Simulation summary

single Cu adatom at an Ni-substituted B-type step of Cu(111), with every second edge atom replaced by Ni / transition-state theory on RPBE with r2SCAN+rVV10's prefactor (remark: the same calculation in r2SCAN+rVV10 missed its lab check on barriers; the added element's arrangement is assumed; the prefactor is assumed, and may be tenfold off) / exchange rate per path for step descent at 25 °C: 7e+06 s⁻¹ / exchange rate per path for step descent at 100 °C: 8.7e+07 s⁻¹ / exchange rate per path for step descent at 250 °C: 1.5e+09 s⁻¹ / exchange rate per path for step descent at 400 °C: 7.5e+09 s⁻¹
a single Ir adatom at an A step (with a square microfacet) of Rh(111) / transition-state theory on r2SCAN+rVV10 with PBEsol's prefactor (remark: this method missed its lab check on barriers; the adatom is metastable, as it's lower once it enters or rearranges the surface; the slab's magnetism may be an artefact; the prefactor is assumed, and may be tenfold off; only a scale, as the barrier is under 3 kT) / exchange rate per path for step descent at 400 °C: 1.4e+11 s⁻¹
single Rh adatom at a close-packed step of W(110) / transition-state theory on RPBE with r2SCAN+rVV10's prefactor (remark: the same calculation in r2SCAN+rVV10 missed its lab check on barriers; the prefactor is assumed, and may be tenfold off) / exchange rate per path for step descent at 25 °C: 2.3e-15 s⁻¹ / exchange rate per path for step descent at 100 °C: 5.6e-10 s⁻¹ / exchange rate per path for step descent at 250 °C: 0.00079 s⁻¹ / exchange rate per path for step descent at 400 °C: 2.0 s⁻¹
isolated Ni adatom at the A-type step (square microfacet) of Ru(0001) / transition-state theory on RPBE with PBEsol's prefactor (remark: the same calculation in r2SCAN+rVV10 missed its lab check on barriers; the prefactor is assumed, and may be tenfold off) / exchange rate per path for step descent at 25 °C: 0.036 s⁻¹ / exchange rate per path for step descent at 100 °C: 23 s⁻¹ / exchange rate per path for step descent at 250 °C: 37000 s⁻¹ / exchange rate per path for step descent at 400 °C: 2.2e+06 s⁻¹
Ir/Ir(111), single adatom at an A-type step with alternating Ir and Co edge atoms / transition-state theory on PBEsol (remark: the same calculation in r2SCAN+rVV10 missed its lab check on barriers; the adatom is metastable, as it's lower once it enters or rearranges the surface; the added element's arrangement is assumed; the prefactor is assumed, and may be tenfold off; only a scale, as the barrier is under 3 kT) / exchange rate per path for step descent at 250 °C: 1.4e+11 s⁻¹ / exchange rate per path for step descent at 400 °C: 2.7e+11 s⁻¹
isolated Au adatom at the A-type step (square microfacet) of Co(0001) / transition-state theory on RPBE (remark: the same calculation in r2SCAN+rVV10 missed its lab check on barriers; the prefactor is assumed, and may be tenfold off) / exchange rate per path for step descent at 25 °C: 71 s⁻¹ / exchange rate per path for step descent at 100 °C: 7600 s⁻¹ / exchange rate per path for step descent at 250 °C: 1.6e+06 s⁻¹ / exchange rate per path for step descent at 400 °C: 3e+07 s⁻¹
isolated Mo adatom at an Sb-alloyed close-packed step edge on Mo(110) (Sb in alternate edge sites) / transition-state theory on PBEsol with r2SCAN+rVV10's prefactor (remark: the same calculation in r2SCAN+rVV10 missed its lab check on barriers; the adatom is metastable, as it's lower once it enters or rearranges the surface; the added element's arrangement is assumed; the prefactor is assumed, and may be tenfold off) / exchange rate per path for step descent at 25 °C: 2.2e-10 s⁻¹ / exchange rate per path for step descent at 100 °C: 5.6e-06 s⁻¹ / exchange rate per path for step descent at 250 °C: 0.61 s⁻¹ / exchange rate per path for step descent at 400 °C: 380 s⁻¹
single Au adatom at a B-type step on Au(111) / transition-state theory on RPBE with r2SCAN+rVV10's prefactor (remark: the same calculation in r2SCAN+rVV10 missed its lab check on barriers; the prefactor is assumed, and may be tenfold off) / exchange rate per path for step descent at 25 °C: 1.2e+06 s⁻¹ / exchange rate per path for step descent at 100 °C: 2e+07 s⁻¹ / exchange rate per path for step descent at 250 °C: 4.9e+08 s⁻¹ / exchange rate per path for step descent at 400 °C: 2.9e+09 s⁻¹
single W atom adsorbed at the B step edge (triangular microfacet) of Pt(111) / transition-state theory on r2SCAN+rVV10 with PBEsol's prefactor (remark: this method missed its lab check on barriers; the adatom is metastable, as it's lower once it enters or rearranges the surface; the slab's magnetism may be an artefact; the prefactor is assumed, and may be tenfold off; only a scale, as the barrier is under 3 kT) / exchange rate per path for step descent at 400 °C: 2.1e+11 s⁻¹
single Ag adatom at a B-type step on Ag(111) / transition-state theory on r2SCAN+rVV10 (remark: this method missed its lab check on barriers; the prefactor is assumed, and may be tenfold off; only a scale, as the barrier is under 3 kT) / exchange rate per path for step descent at 400 °C: 6.9e+10 s⁻¹
isolated Au adatom at the A-type step (square microfacet) of Al(111) / transition-state theory on r2SCAN+rVV10 (remark: this method missed its lab check on barriers; the prefactor is assumed, and may be tenfold off; only a scale, as the barrier is under 3 kT) / exchange rate per path for step descent at 25 °C: 8.6e+11 s⁻¹ / exchange rate per path for step descent at 100 °C: 9.5e+11 s⁻¹ / exchange rate per path for step descent at 250 °C: 1.1e+12 s⁻¹ / exchange rate per path for step descent at 400 °C: 1.1e+12 s⁻¹